{"formula": "tetragonal Bi2(CO3)2(SO4)", "sg": "P-42_1m", "xc": "DFT-r2SCAN", "static dielectric constant": 12.3}
{"formula": "CuBeAlTe3", "sg": "I-42d", "xc": "DFT-r2SCAN", "static dielectric constant": 9.6}